formula, case, theory, remark, result
wurtzite AlN with La on 16.7% of the cation sites, "(0001) film at +2% biaxial strain, one quasi-random Al40La8N48 cell", r²SCAN+rVV10, -, volume per cation site 24.30 Å³; c/a ratio 1.547; mean internal parameter u 0.3882; mean in-plane stress (positive if tensile) 6.5 GPa
polar orthorhombic (Pca21) ZrO2 with Sr on 3.12% of the cation sites and compensating vacancies on 1.56% of the O sites, "(001) film at -2% biaxial strain, one quasi-random Zr31SrO63 cell", r²SCAN+rVV10, -, volume per cation site 33.25 Å³; mean polar displacement of the anions from their fluorite sites 0.299 Å; mean in-plane stress (positive if tensile) -9.2 GPa
tetragonal (P42/nmc) ZrO2 with Ge on 6.25% of the cation sites, "clamped to the polar phase's (001) plane at 0% biaxial strain, in its own lowest orientation, one quasi-random Zr30Ge2O64 cell", r²SCAN+rVV10, -, volume per cation site 33.82 Å³; mean in-plane stress (positive if tensile) 1.0 GPa
cation-codoped polar orthorhombic ZrO2 containing Y (6.25% of cation sites) and Nb (6.25% of cation sites), "zero pressure, single Zr28Y2Nb2O64 SQS realization, uniform (no nucleation or domain walls) switching via Pbcm with through-plane O displacement past the cations", r²SCAN+rVV10, -, volume per cation site (at the transition state) 33.21 Å³; theoretical band gap (at the transition state) 3.73 eV
wurtzite AlN with Be on 16.7% of the cation sites and Hf on 16.7% of the cation sites, "stress-free, one quasi-random Al32Be8Hf8N48 cell, lowest unconstrained path found for polarization reversal in 48 formula units", r²SCAN+rVV10, -, volume per cation site (at the transition state) 21.51 Å³; c/a ratio (at the transition state) 1.566; theoretical band gap (at the transition state) 2.92 eV
"Lu-substituted GaN in the layered hexagonal phase, kept flat, with Lu at 16.7% cation-site occupancy", "Ga40Lu8N48 SQS supercell, one configuration, coherent with wurtzite (0001) at -1% biaxial strain", r²SCAN+rVV10, -, volume per cation site 23.53 Å³; c/a ratio 1.608; mean in-plane stress (positive if tensile) -21.2 GPa
"ZrO2 in the polar orthorhombic Pca2_1 structure with Gd replacing 12.5% and Ti replacing 6.25% of the cations, charge-balanced by vacancies on 3.12% of the O sites", "stress-free, one Zr26Gd4Ti2O62 SQS, most favourable unconstrained ferroelectric reversal path identified in a cell of 32 f.u.", r²SCAN+rVV10, the polar phase is strongly distorted; 4f levels left out, volume per cation site (at the transition state) 34.50 Å³; theoretical band gap (at the transition state) 3.36 eV
"vacancy-compensated Sr-doped HfO2 (monoclinic, P21/c) with 3.12% Sr on cation sites and 1.56% vacancies on O sites", "polar-phase (001) in-plane lattice, ε_∥ = +3%, this phase in its lowest-energy epitaxial orientation, single quasirandom Hf31SrO63 supercell", r²SCAN+rVV10, -, volume per cation site 35.06 Å³; mean in-plane stress (positive if tensile) 3.5 GPa
Pca21-phase HfO2 with silicon on 3.12% of its cation sites and charge-uncompensated vacancies on 1.56% of its O sites, "zero pressure, single Hf31SiO63 SQS realization, uniform (no nucleation or domain walls) switching via Pbcm with through-plane O displacement past the cations", r²SCAN+rVV10, -, volume per cation site (at the transition state) 32.01 Å³; theoretical band gap (at the transition state) 1.74 eV
wurtzite AlN containing 8.33 at.% scandium relative to total cations, "(0001) film, in-plane biaxial strain -1%, a single quasi-random Al44Sc4N48 configuration, best (lowest) unconstrained path found for reversing P in 48 f.u.", r²SCAN+rVV10, -, volume per cation site (at the transition state) 21.41 Å³; c/a ratio (at the transition state) 1.643; theoretical band gap (at the transition state) 4.30 eV
wurtzite Al0.75Sc0.25N containing 16.7 at.% gallium relative to total cations, "stress-free, one Al28Sc12Ga8N48 SQS, most favourable unconstrained ferroelectric reversal path identified in a cell of 48 f.u.", r²SCAN+rVV10, -, volume per cation site (at the transition state) 23.18 Å³; c/a ratio (at the transition state) 1.568; theoretical band gap (at the transition state) 3.33 eV
"tetragonal P42/nmc HfO2 with Lu and Ta substituting 6.25% and 6.25% of the cations, respectively", "zero external stress, random alloy modelled by one Hf28Lu2Ta2O64 SQS", r²SCAN+rVV10, "the tetragonal cell is distorted, and is tetragonal only on average", volume per cation site 33.22 Å³